Computed values

PBEsol at r²SCAN's lattice gives the C-F pair (C$_\text{i}$–F$_\text{i}$) in c-Si (charge 0, Cs symmetry, local vibrational mode: the 2nd highest of 3) a harmonic wavenumber (64-site cell, one k-point) of 841 cm-1.